* (10-11)-oriented Ni6ZnAl8 surface (space group R-3, rhombohedral), top layer a half-occupied layer of Zn, then Ni: r2SCAN meta-GGA surface energy 2.1 J/m^2
* TmAcWO6 (space group P312, trigonal), vacancy on the actinium sublattice, in the growth that favours it most: r²SCAN with HSE06 band edges formation energy ΔEf with the Fermi level at the center of the bandgap 3.06 eV
* Sr3ZnPtO6 (space group R-3c, rhombohedral), vacancy on the strontium sublattice, in the growth that favours it most: r²SCAN with HSE06 band edges (remark: further charges may be stable) formation energy in the -1 charge state with the Fermi level at the valence band maximum 3.65 eV, formation energy in the -2 charge state with the Fermi level at the valence band maximum 4.67 eV
* AgIn2SbTe2 (space group Cmc2_1, orthorhombic), tin-for-indium substitution: DD-RSH-CAM (+1/0) donor level above the valence band 0.34 eV, donor ionization energy (+1/0) 0.21 eV, acceptor ionization energy (0/−1) 0.35 eV, (0/−1) acceptor level below the conduction band 0.20 eV
* wurtzite aluminum nitride, germanium-for-aluminum substitution complexed with a germanium-for-aluminum substitution: r2SCAN meta-GGA metastable (+2/+1) double donor level above the valence band 3.89 eV, metastable (+1/0) donor level above the valence band 3.15 eV, metastable acceptor ionization energy (0/−1) 4.70 eV
* (101)-oriented ThCr2Si2-type PrCo2P2 surface, top layer P, then Co: r2SCAN meta-GGA (remark: 4f moments left out) atom-projected moment m of the Co atoms closest to the surface 0.14 Bohr magnetons
* monoclinic hafnium oxide (space group P2_1/c, monoclinic), scandium-for-hafnium substitution complexed with a silicon-for-hafnium substitution: r2SCAN meta-GGA binding energy of the complex (> 0 is attractive) for Sc_Hf′ + Si_Hf• ⇌ (Sc_Hf-Si_Hf)× 0.57 eV, binding energy of the complex (> 0 is attractive) for Sc_Hf′ + Si_Hf× ⇌ (Sc_Hf-Si_Hf)′ 0.26 eV, binding energy of the complex (> 0 is attractive) for Sc_Hf′ + Si_Hf′ ⇌ (Sc_Hf-Si_Hf)′′ 0.15 eV
* (001)-oriented ZrVO4 surface (space group C2/m, monoclinic), top layer O, then O and ZrV, from the bulk band edges: HSE06 hybrid DFT E_vac − E_CBM 4.5 eV